Crystal  Symmetry  Theory  Result
tetragonal ErB2C2  P4/mbm  DFT (r2SCAN)  mean onsite force constant of the erbium atoms 150 N/m; mean onsite force constant of the boron atoms 391 N/m; mean onsite force constant of the carbon atoms 426 N/m
tetragonal ordered BeTe0.5S0.5  I-42d  DFT (r2SCAN)  one-dimensional rms displacement of Be atoms at 0 K 0.068 Å; one-dimensional rms displacement of Te atoms at 0 K 0.035 Å; one-dimensional rms displacement of S atoms at 0 K 0.047 Å
Mg3HgO4  Cmmm  hybrid DFT (HSE06)  high-frequency dielectric constant 3.93; refractive index 1.98; linear birefringence 0.027; below-gap reflectance 0.109; optical polarizability 10.1 Å³ per formula unit
K2PbP4O12  I-4  hybrid DFT (HSE06)  high-frequency dielectric constant 2.55; refractive index 1.60; linear birefringence 0.004; below-gap reflectance 0.053; optical polarizability 23.0 Å³ per formula unit